When an O atom (in C2F3O2; bonded to C; accepting an H bond from O) of the adsorbed product of the step OH* + CF3COOH → O2CCF3* + H2O on hydroxylated anatase TiO₂(001) surface (4.7 terminal OH/nm²) (coverage 0.78 per nm²) is calculated with r²SCAN ΔSCF on r²SCAN+rVV10 geometries (remark: its lab check passed, but had no case like this; the real surface's full reconstruction is left out; the product may have lower forms), the core-level O 1s binding energy (from the vacuum level of the adsorbate-free surface, calibrated to one measured line) is 537.61 eV, the core-level O 1s binding-energy shift (relative to the substrate's own line) is 1.95 eV, the initial-state part of the O 1s shift (relative to the substrate's own line) is 0.26 eV and the final-state (screening) part of the O 1s shift (relative to the substrate's own line) is 1.69 eV.
When a surface O atom (bonded to H and Al, and to B of the adsorbate; donating 2 H bonds to O; 0.3 Å above the adsorbate-free surface's top heavy atom) beside intact adsorbed BMe3 on hydroxylated α-Al₂O₃(0001) slab carrying 15.3 bridging OH groups per square nanometer of surface (coverage 0.73 per nm²) is calculated with HSE06 ΔSCF on r²SCAN+rVV10 geometries (remark: its lab check passed, but had no case like this), the core-level O 1s binding energy (from the vacuum level of the adsorbate-free surface, calibrated to one measured line) is 536.04 eV and the core-level O 1s binding-energy shift (relative to the substrate's own line) is 1.88 eV.
We ran r²SCAN ΔSCF on r²SCAN+rVV10 geometries on an O atom (bonded to C and Al, and to Ti of the surface) of intact adsorbed AlMe2(OiPr) on bare C54-TiSi2(001) (coverage 0.64 per nm²) (remark: its lab check passed, but had no case like this; the thin slab distorts; the surface is metastable, as it has a lower form; a bond of the surface opens) and found that its core-level O 1s binding energy (from the Fermi level, calibrated to one measured line) is 531.86 eV.
We ran PBEsol ΔSCF on r²SCAN+rVV10 geometries on a surface O atom (bonded to H and Si, and to B of the adsorbate; donating an H bond to O; 0.1 Å below the adsorbate-free surface's top heavy atom) beside intact adsorbed BBr3 on α-cristobalite SiO2(101) with 4.9 single silanols per nm² (coverage 0.61 per nm²) (remark: its lab check passed, but had no case like this) and found that its core-level O 1s binding energy (from the vacuum level of the adsorbate-free surface, calibrated to one measured line) is 540.05 eV and its core-level O 1s binding-energy shift (relative to the substrate's own line) is 2.11 eV.
When an O atom (in O2; bonded to O, and to 2 Ir of the surface) of reacted O3 (split into O2 (on Ir) and O (on Ir)) on (2×2) phase of fcc-site O on Ir(111) at 1/4 ML coverage (coverage 0.98 per nm²) is calculated with RPBE ΔSCF on r²SCAN+rVV10 geometries (remark: other products may be lower), the core-level O 1s binding energy (from the Fermi level, calibrated to one measured line) is 531.34 eV.
We ran LAK ΔSCF on r²SCAN geometries on an O atom (bonded to 3 Al at 1.76 to 2.03 Å; 2.7 Å from the defect's centre; 5.3 Å into the amorphous Al2O3 from the electrode's outer plane) at interstitial O (3.5 Å into the amorphous Al2O3 from the electrode's outer plane) in a stack of amorphous Al₂O₃ capacitor with Mo(110) electrodes and 6.2 excess O atoms per nm² (remark: atoms' shifts narrowly missed their lab check; one small model of the interface; the stack has a lower, rebuilt form; includes a wider rearrangement of the stack; the oxide's binding energies are probably too high) and found that its core-level O 1s binding energy (from the Fermi level, calibrated to one measured line) is 531.64 eV.
We ran HSE06 ΔSCF on r²SCAN+rVV10 geometries on an O atom (in C2H3O2; bonded to C, and to Y of the surface) of reacted acetic acid (split into C2H3O2 (on Y) and H (on O)) on bare bixbyite Y2O3(111) (coverage 0.52 per nm²) (remark: its lab check passed, but had no case like this; other products may be lower) and found that its core-level O 1s binding energy (from the vacuum level of the adsorbate-free surface, calibrated to one measured line) is 536.84 eV and its core-level O 1s binding-energy shift (relative to the substrate's own line) is 3.09 eV.
We ran PBEsol ΔSCF on r²SCAN+rVV10 geometries on an O atom (in C4MoO4; bonded to C and Mo) of reacted Mo(CO)6 (split into C4MoO4 (on Rh) and 2 × CO (on Rh)) on pristine rhodium (111) substrate (coverage 1.01 per nm²) (remark: its lab check passed, but had no case like this; other products may be lower) and found that its core-level O 1s binding energy (from the Fermi level, calibrated to one measured line) is 530.98 eV.
When a surface O atom (bonded to H and Ga, and to Mg of the adsorbate; accepting an H bond from O; 0.8 Å below the adsorbate-free surface's top heavy atom) beside the adsorbed product of the step O-Mg(C5H5)* + H2O → O-Mg(OH)* + CpH (earlier: MgCp2 binds at O-H and loses Cp as CpH) on amorphous InGaZnO₄ surface with OH at an areal density of 6.9 nm⁻² (coverage 0.86 per nm²) is calculated with HSE06 ΔSCF on r²SCAN+rVV10 geometries (remark: its lab check passed, but had no case like this; one small patch, and a learned potential made the glass; the surface is metastable, as it has a lower form; the product may have lower forms), the core-level O 1s binding energy (from the vacuum level of the adsorbate-free surface, calibrated to one measured line) is 537.52 eV and the core-level O 1s binding-energy shift (relative to the substrate's own line) is 2.98 eV.
We ran r²SCAN ΔSCF on r²SCAN+rVV10 geometries on a surface O atom (bonded to In, and to Hf of the adsorbate; accepting an H bond from O; 0.7 Å above the adsorbate-free surface's top heavy atom) beside the adsorbed product of the step O-H* + Hf(NEtMe)4 → O-Hf(NEtMe)3* + HNEtMe on hydroxylated bixbyite In2O3(111), with 3.4 bridging OH per nm² (coverage 0.56 per nm²) (remark: its lab check passed, but had no case like this; the product may have lower forms; less sure, as electrons probably drifted into a level that the hole pulls down) and found that its core-level O 1s binding energy (from the vacuum level of the adsorbate-free surface, calibrated to one measured line) is 533.59 eV, its core-level O 1s binding-energy shift (relative to the substrate's own line) is -0.28 eV and its final-state (screening) part of the O 1s shift (relative to the substrate's own line) is 0.27 eV.
When a surface O atom (bonded to Hf, and to Hf of the adsorbate; accepting an H bond from O; level with the adsorbate-free surface's top heavy atom) beside the adsorbed product of the step O-H* + HfCp2Cl2 → O-Hf(C5H5)2Cl* + HCl on OH-terminated m-HfO₂(1̄11) (terminal OH: 2.3 nm⁻², bridging OH: 2.3 nm⁻²) (coverage 0.76 per nm²) is calculated with PBEsol ΔSCF on r²SCAN+rVV10 geometries (remark: its lab check passed, but had no case like this; the product may have lower forms), the core-level O 1s binding energy (from the vacuum level of the adsorbate-free surface, calibrated to one measured line) is 534.98 eV and the core-level O 1s binding-energy shift (relative to the substrate's own line) is -0.36 eV.
When an O atom (in CH3O3S; bonded to S, and to Si of the surface) of reacted MeSO3H (split into CH3O3S (on Si) and H (on N)) on non-crystalline Si₃N₄ functionalized with NH₂ at 4.3 groups/nm² and NH at 4.3 groups/nm² (coverage 0.86 per nm²) is calculated with PBEsol ΔSCF on r²SCAN+rVV10 geometries (remark: its lab check passed, but had no case like this; one small patch, and a learned potential made the glass; the surface is metastable, as it has a lower form; other products may be lower), the core-level O 1s binding energy (from the vacuum level of the adsorbate-free surface, calibrated to one measured line) is 537.35 eV.
When a surface O atom (bonded to H and 2 Zn; accepting an H bond from O; 0.2 Å above the adsorbate-free surface's top heavy atom) beside the adsorbed product of the step O-InMe2* + H2O → O-InMe(OH)* + CH4 (earlier: InMe3 binds at O-H and loses Me as CH4) on hydroxylated wurtzite ZnO(0001) surface with 5.6 OH per nm² in bridge sites (coverage 0.92 per nm²) is calculated with r²SCAN ΔSCF on r²SCAN+rVV10 geometries (remark: its lab check passed, but had no case like this; the slab has an unscreened polarization field; the slab's own field lowers the top's lines by roughly 0.2 eV against the substrate's; the product may have lower forms), the core-level O 1s binding energy (from the vacuum level of the adsorbate-free surface, calibrated to one measured line) is 534.52 eV, the core-level O 1s binding-energy shift (relative to the substrate's own line) is 1.25 eV and the initial-state part of the O 1s shift (relative to the substrate's own line) is 0.23 eV.
We ran PBEsol ΔSCF on r²SCAN+rVV10 geometries on a surface O atom (bonded to 2 Ru, and to Si of the adsorbate; 0.6 Å above the adsorbate-free surface's top heavy atom) beside intact adsorbed SiCl2 on Ru(0001)-p(2×2)-O (θ = 1/4, hcp sites) (coverage 0.99 per nm²) (remark: its lab check passed, but had no case like this; a bond of the surface opens) and found that its core-level O 1s binding energy (from the Fermi level, calibrated to one measured line) is 530.15 eV.
We ran RPBE ΔSCF on r²SCAN+rVV10 geometries on an O atom (in ClMoO2; bonded to Mo) of the adsorbed product of the step MoO2Cl2 → MoO2Cl* + Cl* on pristine palladium (111) substrate (coverage 0.95 per nm²) (remark: its lab check passed, but had no case like this; the product may have lower forms) and found that its core-level O 1s binding energy (from the Fermi level, calibrated to one measured line) is 529.56 eV.
We ran PBEsol ΔSCF on r²SCAN+rVV10 geometries on an O atom (in C5H7O; bonded to C, and to Si of the surface) of reacted acetylacetone (enol) (split into C5H7O (on Si) and OH (on Si)) on bare Si(100), with buckled dimers (p(2×2)) (coverage 0.85 per nm²) (remark: other products may be lower; less sure, as electrons probably drifted into a level that the hole pulls down) and found that its core-level O 1s binding energy (from the vacuum level of the adsorbate-free surface, calibrated to one measured line) is 537.68 eV.